Simulation summary

1. BiNbO4 (C2/c): PBEsol ΔEf -2.17 eV per atom